Computed values

Within HSE06@PBE, a (0001) slab of lonsdaleite (carbon) (12.5 Å film, hydrogen-capped) is found to have an EA of 0.68 eV.
Within DFT-PBEsol, the (100) surface of Sc3Al2N5 (C2/m) (13.2 Å film) is found to have an EA of 3.17 eV.
Within DFT (LDA), a (110) slab of aluminium tantalate (AlTaO<sub>4</sub>) (C2/m) (3.6 Å film) is found to have an EA of 3.59 eV.
The (010) surface of orthorhombic ZnSiN2 (Pna21) (12.6 Å film) was studied in PBE+D3(BJ), where its EA equals 3.40 eV.
Within HSE06@PBE, a sheet of Hf<sub>2</sub>ZrSe<sub>6</sub> (C2/m) (2 layers) is found to have an EA of 4.74 eV.
the baddeleyite-type TaNO(001) surface (5.2 Å film) was studied in vdW-DF-C09, where its EA equals 4.59 eV.
Within DFT-PBEsol, the (110) surface of beta-HgS (F-43m) (16.6 Å film) is found to have an EA of 5.26 eV.
Within rev-vdW-DF2, a sheet of ZnTiAs2S8 (C2) (1 layer) is found to have an EA of 5.73 eV.
Within DFT (LDA), a (111) film of CaF2 (about 9 Å thick, with Br for the outermost F) is found to have an EA of 3.74 eV.
The (11-20) surface of TiSiC2 (P3m1) (9.7 Å film) was studied in HSEsol, where its EA equals 2.98 eV.
The (11-20) surface of AlGaO3 (R3c) (7.3 Å film) was studied in WC, where its EA equals 4.82 eV.
A (100) slab of indium monoiodide (InI) (Cmcm) (7.1 Å film) was studied in PBE0@PBE, where its EA equals 2.97 eV.
A neutral S vacancy (VS) (next to 2 Bi and 1 Sb) in a sheet of BiSb<sub>3</sub>S<sub>3</sub>Te<sub>3</sub> (20-atom cell) was studied in WC (remark: doubtful), where its EA equals 4.28 eV.
A (100) slab of bismuth triselenide (Bi<sub>2</sub>Se<sub>3</sub>) (Pnma) (11.6 Å film) was studied in DFT-HSE06, where its EA equals 4.08 eV.
Within HSE06@PBE, the (11-20) surface of CdZnSeTe (P3m1) (8.6 Å film) is found to have an EA of 3.57 eV.
A sheet of CdI2-type platinum(IV) selenide (1 layer) was studied in DFT-PBE, where its EA equals 4.16 eV.
Within WC, the (100) surface of PdSeS (Pca21) (5.8 Å film) is found to have an EA of 4.73 eV.
Within DFT (LDA), the B3 magnesia(110) surface (8.0 Å film) is found to have an EA of 2.91 eV. In the lab, MgO (Fm-3m) shows an electron affinity of 1 eV.
Within DFT-PBEsol, the (001) surface of TiGe2O6 (C2) (17.3 Å film) is found to have an EA of 4.81 eV.
Within rev-vdW-DF2, a sheet of PbSn2O3 (Pmmn) (1 layer) is found to have an EA of 2.48 eV.
A sheet of tin(IV) selenide (SnSe<sub>2</sub>) was studied in HSE03, where its EA equals 5.22 eV.
the theta-aluminium oxide(110) surface (5.7 Å film) was studied in HSE06@PBE, where its EA equals 2.84 eV. Experiment gives Al2O3 (phase not stated) an electron affinity of 1 eV.
Within r2SCAN+D3(BJ), a sheet of BiSbTe<sub>3</sub> (C2/m) (1 layer) is found to have an EA of 4.17 eV.
Within DFT (LDA), the (001) surface of alpha-cristobalite GeO2 (P41212) (7.3 Å film) is found to have an EA of 5.71 eV.